Simulation summary

unpassivated (10-10) face of wurtzite ZnO, ordered monolayer of the carboxylic acid C8H8O2 (R-COOH → RCOO* + H*, R = benzyl, H* on a surface anion), 3.98 molecules per nm², 2 per cell / rev-vdW-DF2 / ⟨N_bonds⟩ (molecule–surface): 1.5 per molecule / avg. bond length, adsorbate O to substrate Zn: 1.97 Å
pristine Pt(111), ordered monolayer of the carboxylic acid C8H8O2 (R-COOH → RCOO* + ½ H2, R = benzyl), 3.75 molecules per nm², 1 per cell / rev-vdW-DF2 / ⟨N_bonds⟩ (molecule–surface): 2 per molecule / avg. bond length, adsorbate O to substrate Pt: 2.12 Å
clean (10-10) facet of GaN, ordered monolayer of the thiol C7H8S (R-SH → RS* + H*, R = benzyl, H* on a surface anion), 2.43 molecules per nm², 2 per cell / rev-vdW-DF2 / ⟨N_bonds⟩ (molecule–surface): 1 per molecule / avg. bond length, adsorbate S to substrate Ga: 2.27 Å
bare Ni(111), ordered monolayer of the thiol C12H10S (R-SH → RS* + ½ H2, R = biphenyl-4-yl), 4.81 molecules per nm², 2 per cell / rev-vdW-DF2 / ⟨N_bonds⟩ (molecule–surface): 3 per molecule / avg. bond length, adsorbate S to substrate Ni: 2.17 Å
pristine Rh(111), ordered monolayer of the phosphonic acid C6H2F5O3P (R-PO(OH)2 → RPO3H* + ½ H2, R = pentafluorophenyl), 4.02 molecules per nm², 2 per cell / rev-vdW-DF2 / ⟨N_bonds⟩ (molecule–surface): 3 per molecule / avg. bond length, adsorbate O to substrate Rh: 2.27 Å
H/Si(100)-(2×1) (1 H on each dimer atom), ordered monolayer of the alkene C9H10 (Si-H* + R-CH=CH2 → Si-CH2CH2R*, R = benzyl), 3.38 molecules per nm², 2 per cell / rev-vdW-DF2 / ⟨N_bonds⟩ (molecule–surface): 1 per molecule / avg. bond length, adsorbate C to substrate Si: 1.91 Å
rutile TiO2, clean (110) surface, ordered monolayer of the carboxylic acid C7HF5O2 (R-COOH → RCOO* + H*, R = pentafluorophenyl, H* on a surface anion), 3.49 molecules per nm², 2 per cell / rev-vdW-DF2 (remark: sensitive to the slab's thickness) / ⟨N_bonds⟩ (molecule–surface): 1.5 per molecule / avg. bond length, adsorbate O to substrate Ti: 2.08 Å
rutile SnO2, clean (110) surface, ordered monolayer of the thiol C12H10S (R-SH → RS* + H*, R = biphenyl-4-yl, H* on a surface anion), 3.11 molecules per nm², 2 per cell / rev-vdW-DF2 (remark: sensitive to the slab's thickness) / ⟨N_bonds⟩ (molecule–surface): 1 per molecule / avg. bond length, adsorbate S to substrate Sn: 2.54 Å
pristine Mo(110), ordered monolayer of C6H6O (R-OH → RO* + ½ H2, R = phenyl), 3.58 molecules per nm², 1 per cell / rev-vdW-DF2 (remark: a ring has leant over, and binds through its carbons) / ⟨N_bonds⟩ (molecule–surface): 7 per molecule / avg. bond length, adsorbate O to substrate Mo: 2.26 Å / avg. bond length, adsorbate C to substrate Mo: 2.50 Å